DFT results

Crystal, Case, Theory, Remark, Result
α-cristobalite SiO2(101) with 4.9 single silanols per nm², "reaction O-WF5* + SiH4 → O-WHF4* + SiH3F (ligand swap with a co-reactant; following O-H* + WF6 → O-WF5* + HF; the grafted W is bonded to one O of the surface), 1.63 nm² cell", RPBE//r2SCAN+rVV10, not checked against measurements, "adsorption energy before reaction (negative if bound) 0.18 eV; reaction energy (from the separated reactants to the separated products) 0.45 eV; reaction energy (from the separated reactants to the separated products, at the best site found) 0.92 eV; reaction energy (from the separated reactants to the adsorbed products, before desorption) 0.84 eV; desorption energy of the gaseous product -0.39 eV"
chlorinated (-111)-oriented slab of monoclinic HfO₂ with 9.2 × 10¹⁴ chlorine atoms per cm², "ligand transfer Cl* + BBr3 → Br* + BClBr2, which hands Br to a top Hf atom (originally bonded to 4 O and 3 Cl), surface area of 1.31 nm² per cell", HSE06-D3(BJ)//r2SCAN+rVV10, not checked against measurements; includes the strain of a crowded layer, adsorption energy before reaction (negative if bound) -0.55 eV
H-terminated Si(001)-(2×1) with one subsurface P atom directly below the reaction site, "reaction Si3H8(g) + H* → SiH3* + Si2H6(g) (exchange with a surface group; the molecule's Si atom gives one of its own H atoms to the leaving group, and takes the surface's) at a surface Si atom, A = 2.36 nm² per surface cell", RPBE//r2SCAN+rVV10, not checked against measurements, adsorption energy before reaction (negative if bound) 0.49 eV
H-terminated Si(001)-(2×1), "reaction GaCl3(g) + H* → GaCl2* + HCl(g) (exchange with a surface group; the two bonds swap partners) at a surface Si atom, A = 2.36 nm² per surface cell", ωB97M-V//r2SCAN+rVV10, not checked against measurements, "adsorption energy before reaction (negative if bound) -0.66 eV; reaction energy (from the separated reactants to the separated products) 0.18 eV; reaction energy (from the separated reactants to the adsorbed products, before desorption) -0.18 eV; desorption energy of the gaseous product 0.36 eV"
clean Si(001)-(2×1), "reaction GeH4(g) → GeH3* + H* (dissociative adsorption; GeH3 goes to the Si atom and H to the As atom) at the two atoms of one dimer (bare Si and bare As), A = 2.36 nm² per surface cell", rev-vdW-DF2//r2SCAN+rVV10, not checked against measurements, "adsorption energy before reaction (negative if bound) -0.16 eV; reaction energy (from the separated reactants to the product, at the best site found) -1.27 eV"
Cl-terminated Ge(001)-(2×1) except at the reaction site, "reaction AsH3(g) → AsH2* + H* (dissociative adsorption) at the two atoms of one dimer (bare Ge and bare Ge), A = 2.56 nm² per surface cell", rev-vdW-DF2//r2SCAN+rVV10, not checked against measurements, adsorption energy before reaction (negative if bound) -1.08 eV; reaction energy (from the separated reactants to the product) -1.54 eV
otherwise H-covered 4H-SiC(000-1), "reaction C2H2(g) → C2H2* (addition to dangling bonds; one C atom bonds to each site) at two neighbouring top atoms (bare C and bare C), 0.98 nm² cell", HSE06-D3(BJ)//r2SCAN+rVV10, not checked against measurements, adsorption energy before reaction (negative if bound) -0.28 eV; reaction energy (from the separated reactants to the product) -4.75 eV
H-terminated Si(001)-(2×1) except at the reaction site, "reaction SiCl4(g) → SiCl3* + Cl* (dissociative adsorption) at neighbouring atoms of two dimers in one row (bare Ge and bare Ge), A = 2.36 nm² per surface cell", rev-vdW-DF2//r2SCAN+rVV10, not checked against measurements, adsorption energy before reaction (negative if bound) -0.37 eV; reaction energy (from the separated reactants to the product) -1.93 eV
"otherwise H-covered Ge0.875Sn0.125(001)-2×1, strained to the lattice of Ge (−1.9%)", "reaction Ge2H6(g) → GeH3* + GeH3* (dissociative adsorption) at the two atoms of one dimer (bare Ge and bare Ge), 2.56 nm² cell", r2SCAN+rVV10, not checked against measurements; one random arrangement of the alloy, adsorption energy before reaction (negative if bound) -0.54 eV; reaction energy (from the separated reactants to the product) -2.01 eV
amorphous InGaZnO₄ with 6.9×10¹⁴ OH/cm², "reaction O-SnMe3* + H2O → O-SnMe2(OH)* + CH4 (co-reactant's ligand exchange; following O-H* + SnMe4 → O-SnMe3* + CH4; the grafted Sn is bonded to one O of the surface), A = 1.16 nm² per surface cell", r2SCAN+rVV10, not checked against measurements; one patch of a glass that a learned potential made, "adsorption energy before reaction (negative if bound) -0.86 eV; reaction energy (from the separated reactants to the separated products) -0.93 eV; reaction energy (from the separated reactants to the adsorbed products, before desorption) -1.06 eV; desorption energy of the gaseous product 0.13 eV"
β-Si₃N₄(0001) substrate with reactive-site densities of 6.0 NH₂/nm² and 6.0 NH/nm², "reaction N-InMe2* + NH3 → N-InMe(NH2)* + CH4 (co-reactant's ligand exchange; following N-H* + InMe3 → N-InMe2* + CH4; the grafted In is bonded to one N and two NH2 of the surface), A = 1.50 nm² per surface cell", rev-vdW-DF2//r2SCAN+rVV10, not checked against measurements, "adsorption energy before reaction (negative if bound) -0.37 eV; reaction energy (from the separated reactants to the separated products) -0.54 eV; reaction energy (from the separated reactants to the separated products, at the best site found) -0.64 eV; reaction energy (from the separated reactants to the adsorbed products, before desorption) -0.69 eV; desorption energy of the gaseous product 0.16 eV"
fluorinated wurtzite ZnO (10-10) surface with an F coverage of 11.9 nm⁻², "ligand transfer F* + SiCl2(CH3)2 → Cl* + SiFCl(CH3)2, which hands Cl to a top Zn atom (originally bonded to 4 F and 1 O), surface area of 1.34 nm² per cell", ωB97M-V//r2SCAN+rVV10, "not checked against measurements; the surface is metastable, as it has a lower form", "adsorption energy before reaction (negative if bound) -0.67 eV; reaction energy (from the separated reactants to the separated products) -0.99 eV; reaction energy (from the separated reactants to the adsorbed products, before desorption) -1.45 eV; desorption energy of the gaseous product 0.47 eV"